Simulation summary

Within DFT (r2SCAN), the Ba(Ca) defect in SrCaN4 [#5] (dopant: Ba, 25%) is found to have a lattice parameter along the a axis of 6.599 angstrom, a length of lattice vector b of 4.118 angstrom, a cell parameter along the c axis of 6.757 angstrom, an average nearest-neighbor distance at the 10-coordinate dopant site of 2.779 angstrom and a ΔV/V (per-atom volumes) of 5.835 %.

Within HSEsol, the (11-20) face of KLi2LuSb2 [#164] (t_film = 9.2 Å) is found to have an ionization potential (IP) of 3.75 eV.

The S(Sn)[0] defect in PbSnS2 [#166] (relative to the pure elements, supercell of 32 atoms) was studied in TM (remark: doubtful: it includes the strain energy of another functional's geometry), where its ΔE_f equals 1.78 eV.

Within DFT (r2SCAN), SrCa2Au [#62] is found to have an average DOS within approximately ±0.4 eV of the Fermi level of 0.877 states/eV per atom.

The (001) surface of CrIr2 [Cmcm] (4.2 Å film) was studied in DFT (r2SCAN), where its specific surface energy equals 2.64 J m-2.

The Ga(Rh)[0] defect in RhCoZnGa [#216] (relative to the pure elements, supercell of 32 atoms) was studied in PET-OMat-S (machine-learned potential), where its ΔE_f equals 1.58 eV.

Within DFT-PBEsol, the N(i)[0] defect in Ca5InSi2 [#69] (calculated in a cell of 32 atoms) is found to have an average DOS within approximately ±0.4 eV of the Fermi level of 0.579 states/eV per atom.

Within r2SCAN+rVV10, a nanosheet of Ge4SSe3 [#36] (2L) (remark: doubtful) is found to have an orientationally averaged effective hole mass (harmonic average) of 1.051 m_0.